Computed values

formula & case & functional & remark & result \\
\hline
substitutional Pd at the Ti site 0.8 Å below the Si/Ti-terminated TiSi(210) surface & axis convention b < c < a & BEEF-vdW on rescaled rev-vdW-DF2 geometries & the same calculation in rev-vdW-DF2 missed its lab check on pure metals & substitution energy (Pd taken from solid Pd, Ti returned to solid Ti) 0.83 eV; segregation energy (from the like site 5.1 Å deep, negative if this site is favored) -0.93 eV \\
one H atom in Ru(10-11) (substitutional site, top surface layer) & H off-centre in the vacancy, vacancy formation energy included & BEEF-vdW on rescaled rev-vdW-DF2 geometries & the same calculation in rev-vdW-DF2 missed its lab check on pure metals & substitution energy (H taken from gaseous ½ H2, Ru returned to solid Ru) 0.58 eV; segregation energy (from the like site 4.4 Å deep, negative if this site is favored) -2.09 eV \\
Be_Mo in a-MoN & sample mean, one value per site & PBEsol on r²SCAN geometries & not checked against measurements; a learned potential made the glass & substitution energy (against bulk Be and bulk Mo) 0.38 eV \\
substitutional Zr at a top-layer Si site of the Si/Ti-terminated Ti5Si3(0001) surface & - & RPBE on rescaled rev-vdW-DF2 geometries & the same calculation in rev-vdW-DF2 missed its lab check on pure metals & substitution energy (Zr taken from solid Zr, Si returned to solid Si) 2.54 eV; segregation energy (from the like site 5.1 Å deep, negative if this site is favored) -1.32 eV \\
Al-terminated NiAl(100) with one Ni atom 4.3 Å below the surface replaced by Pd & - & RPBE on rescaled rev-vdW-DF2 geometries & the same calculation in rev-vdW-DF2 missed its lab check on pure metals; the clean slab may be magnetic & substitution energy (Pd taken from solid Pd, Ni returned to ferromagnetic solid Ni) -0.22 eV \\
Sc-terminated ScSi(010) with one Si atom 0.4 Å below the surface replaced by S & unit-cell axes c < a < b, S not retained on the lattice site & BEEF-vdW on rescaled rev-vdW-DF2 geometries & the same calculation in rev-vdW-DF2 missed its lab check on pure metals & substitution energy (S taken from gaseous H2S minus H2, Si returned to solid Si) -1.73 eV \\
Ga_Zr in a-ZrB2 & sample mean, one value per site & RPBE on r²SCAN geometries & not checked against measurements; a learned potential made the glass & substitution energy (against bulk Ga and bulk Zr) 2.57 eV \\
substitutional Ga at the Si site 1.9 Å below the Co/Si-terminated CoSi2(110) surface & - & r²SCAN+rVV10 on rescaled rev-vdW-DF2 geometries & the same calculation in rev-vdW-DF2 missed its lab check on pure metals & substitution energy (Ga taken from gaseous GaH3 minus 3/2 H2, Si returned to solid Si) -0.83 eV; segregation energy (from the like site 3.8 Å deep, negative if this site is favored) 0.05 eV \\
Li_W in a-Ta40W35Si25 & sample mean, one value per site & PBEsol on r²SCAN geometries & not checked against measurements; a learned potential made the glass; only 2 sites gave a value & substitution energy (against bulk Li and bulk W) 0.54 eV \\
Ru in place of one Mo atom 0.1 Å below the Mo/Si-terminated tetragonal MoSi2(110) surface & - & RPBE on rescaled rev-vdW-DF2 geometries & the same calculation in rev-vdW-DF2 missed its lab check on pure metals & substitution energy (Ru taken from solid Ru, Mo returned to solid Mo) -1.07 eV; segregation energy (from the like site 4.6 Å deep, negative if this site is favored) -1.43 eV \\
S_Ta in ε-TaN(10-11) (N termination, site depth 3.3 Å) & - & BEEF-vdW on rescaled rev-vdW-DF2 geometries & the same calculation in rev-vdW-DF2 missed its lab check on pure metals & substitution energy (S taken from gaseous H2S minus H2, Ta returned to solid Ta) 5.14 eV \\
K_W in a-WSi2 & sample mean, one value per site & r²SCAN & not checked against measurements; a learned potential made the glass & substitution energy (against bulk K and bulk W) 3.93 eV \\